compound	space group	case	theory	remark	ΔEB(Se 3d) relative to the perfect crystal [eV]
zincblende ZnSe	F4̄3m, cubic	Sc on the Zn site, charge +1, atom: Se with 3 Zn at 2.50 Å and 1 Sc at 2.56 Å, 2.6 Å from the defect	HSE06 ΔSCF on r2SCAN geometries	such values missed their lab check, which had only other elements	0.48